Compound, Case, Method, Remark, "lg of the uptake rate on surface-oxidised W relative to that on SiOCH, at 250 °C", "lg of the uptake rate on surface-oxidised W relative to that on SiOCH, at 350 °C"
"amorphous WO3 with 4.1 OH per nm² (a model of tungsten's native oxide) versus methylated amorphous SiO2 (a model of SiOCH), with 2.8 Si-CH3 and 1.4 OH per nm²", "initial uptake of bis(ethylcyclopentadienyl)ruthenium after the inhibitor trimethoxy(propyl)silane (100 Pa; a layer with a one-molecule gap in each cell wherever it stays), precursor partial pressure 10 Pa", transition-state theory on HSE06-D3(BJ)//r2SCAN+rVV10 (no better than guessing on published processes), "r2SCAN+rVV10 missed its lab check on sticking probabilities; first steps on ideal surfaces, not a film's selectivity; one patch of a glass that a learned potential made; the slab may have a lower form; this approach missed its lab check on selectivity; uptake on SiOCH may be too high; uptake on oxidised W is rough", 10.4, 8.5